With r²SCAN+rVV10, we obtain for Mo2SeS3 in P63/mmc a net spin moment of 0.00 μ_B/atom.

With r²SCAN+U+rVV10, we obtain for Mn₇(As₃O₆)₂(OH)₈ in R3̄, no. 148 (remark: the magnetic order is undecided) a net spin moment of 0.12 μ_B/atom.

With r²SCAN, we obtain for Si4P2S5 in P42/mcm a net spin moment of 0.00 μ_B/atom.

Calculations on LaLuYO₃(OH)Se in R3̄m, no. 166 with optB86b-vdW yield a net spin moment of 0.00 μ_B/atom.

Calculations on Ac₃SbTe₃ in P2₁3, no. 198 with r²SCAN+rVV10 yield a net spin moment of 0.00 μ_B/atom.

Calculations on Ta₂MoOs in Fm3̄m, no. 225 with r²SCAN yield a net spin moment of 0.00 μ_B/atom.

Calculations on CuCrO4 in P-1 with r²SCAN+U+rVV10 (remark: the magnetic order is undecided) yield a net spin moment of 0.06 μ_B/atom.

Calculations on Tl₄In₂Cr₃Ti₃Se₁₆ in P1̄, no. 2 with r²SCAN (remark: the magnetic order is undecided) yield a net spin moment of 0.10 μ_B/atom.

Calculations on Nb2Ge in Pnnm with r²SCAN yield a net spin moment of 0.00 μ_B/atom.

With r²SCAN, we obtain for LiCdInI₃Br in Pnma, no. 62 a net spin moment of 0.00 μ_B/atom.

Calculations on TlSe-type InGaSe2 in I4/mcm with r²SCAN+rVV10 yield a net spin moment of 0.00 μ_B/atom.

Calculations on LiZnGa₃As₄ in P4̄2m, no. 111 with r²SCAN yield a net spin moment of 0.00 μ_B/atom.

With r²SCAN, we obtain for Ag₇CdIn₄ in C2/m, no. 12 a net spin moment of 0.00 μ_B/atom.

Calculations on WMo₂B₃ in Cmcm, no. 63 with r²SCAN yield a net spin moment of 0.00 μ_B/atom.

With GGA-PBEsol, we obtain for CoNiGaGe2 in P3m1 a net spin moment of 0.00 μ_B/atom.

Calculations on Sr2CoN2 in I4/mmm with r²SCAN yield a net spin moment of 0.00 μ_B/atom.

Calculations on BeSi₂C₂ in P3m1, no. 156 with r²SCAN yield a net spin moment of 0.00 μ_B/atom.

Calculations on MnTcO₅ in I4̄, no. 82 with r²SCAN (remark: the magnetic order is undecided) yield a net spin moment of 0.57 μ_B/atom.

Calculations on Ta4AuC3 in P63/mmc with r²SCAN yield a net spin moment of 0.00 μ_B/atom.

Calculations on Ba₇ZnIr₈F₄₈ in P1, no. 1 with r²SCAN (remark: the magnetic order is undecided) yield a net spin moment of 0.12 μ_B/atom.

With BEEF-vdW, we obtain for Ca3Pd15Bi2 in P63/mmc a net spin moment of 0.00 μ_B/atom.

With r²SCAN0, we obtain for Ca₁₅ZnO₁₆ in P4₂/nmc, no. 137 a net spin moment of 0.00 μ_B/atom.

Calculations on Li₃CuCl₄ in Pmn2₁, no. 31 with r²SCAN yield a net spin moment of 0.00 μ_B/atom.

Calculations on V₇Te in Fd3̄m, no. 227 with r²SCAN (remark: the magnetic order is undecided) yield a net spin moment of 0.10 μ_B/atom.

Calculations on Y2Pd4AlSn in P4/mmm with GGA-PBEsol yield a net spin moment of 0.00 μ_B/atom.

With GGA-PBEsol, we obtain for LaNiZn in P-62m a net spin moment of 0.00 μ_B/atom.

With r²SCAN+U, we obtain for Cu₃SnTa₃O₁₁ in R3̄c, no. 167 a net spin moment of 0.00 μ_B/atom.

Calculations on Fe3Zn in Fm-3m with OFR2 yield a net spin moment of 1.81 μ_B/atom.

With r²SCAN, we obtain for Mg₆GeO₈ in Fm3̄m, no. 225 a net spin moment of 0.00 μ_B/atom.

With r²SCAN, we obtain for BaSrLa₂Mg₂As₂O₁₂ in P4₂/nnm, no. 134 a net spin moment of 0.00 μ_B/atom.

Calculations on Mg₃CdS₄ in Pm3̄m, no. 221 with r²SCAN+rVV10 yield a net spin moment of 0.00 μ_B/atom.

Calculations on AgCoSbTe₃ in P2₁, no. 4 with r²SCAN+rVV10 yield a net spin moment of 0.00 μ_B/atom.